DFT results

| Crystal | Case | Method | Remark | Result |
|---|---|---|---|---|
| atomic H adsorbed on Al-terminated γ-TiAl(110) precovered with 7.3 I per nm² | periodic surface cell of 1.37 square nanometres | RPBE//rev-vdW-DF2 | the same calculation in rev-vdW-DF2 missed its lab check on clean surfaces; the surface itself rearranges; the layer rearranges into a lower form than its reference; an adsorbed state may be short-lived; the search may have missed a lower arrangement of the layer; may include a further rebuilding of the surface | reaction energy of formation from gaseous H₂ -0.72 eV; E_ads − E_ads(clean surface), positive if weaker -0.32 eV |
| missing O atom near the interface of noncrystalline Al₂O₃ with the β-Ga₂O₃(2̄01) surface | 6.0 Å into the β-Ga2O3 from interface 1, total charge +2, reaction: H in the O vacancy + H on a nearby anion → the vacancy + H2 | r2SCAN meta-GGA | one path at one site in one model; only H's modes are counted; not checked against measurements | forward-barrier shift from zero-point motion with hydrogen -0.120 eV; zero-point correction to the forward migration or reaction barrier for ²H -0.085 eV; zero-point contribution to the barrier of the back reaction with hydrogen -0.025 eV; ZPE(transition state) − ZPE(final state) for deuterium -0.018 eV; zero-point energy contribution to ΔE of reaction, with hydrogen -0.095 eV; difference in zero-point energy between products and reactants, with deuterium -0.067 eV |